DFT-HSE06 run on ferroelectric orthorhombic HfO₂, Si substitutional on Hf next to a vacant O site (Si_Hf–Va_O), charge -3, spin 1/2, on the O site with 3 Hf at a mean 2.10 Å, about C1 symmetry, nucleus: Hf with 7 O at 2.06 to 2.26 Å, 5.48 Å from the atom with the most spin (remark: the electron may be partly the host's own) finished: net unpaired spin inside the atomic Voronoi polyhedron = 0.007 electrons, s-orbital spin population in the atom's PAW sphere = 0.001 electrons, d-projected spin magnetization within the atom's PAW sphere = 0.006 electrons